Calculated properties

With DFT (PBEsol), we obtain for an ordered alloy with gallium at a site fraction x = 1/16 on the ruthenium sublattice of Ru (#194) (P$\bar{6}$m2 Ru$_{15}$Ga cell, zero net charge, [0001] tensile loading, transverse and shear stresses relaxed) (remark: not checked against measurements; earlier instabilities weren't tested; the pure host has one before its peak) an ideal tensile strength (first maximum of the true stress) of 34.5 GPa, an engineering tensile strain at peak stress of 12.5 % and an ideal tensile strength change (σ$_{alloy}$ − σ$_{host}$)/σ$_{host}$ of -27.6 %.